Within r2SCAN, CoPt2Ni4 (space group R3m) is found to have an a of 2.623 Å, a unit cell dimension c of 43.54 Å, a density of 13.13 g/cc, a mean nearest-neighbor separation of 2.525 Å and a closest atom–atom distance of 2.444 Å.

Within r2SCAN, Ca substituting for Ba (CaBa) in BaSSe₂ (space group P4̄2₁m) (sublattice concentration 1/8) is found to have an a of 7.160 Å, a unit cell dimension c of 4.321 Å, an avg. dopant–NN distance (12 neighbors) of 3.399 Å and a relative change in volume per atom of -1.654 %.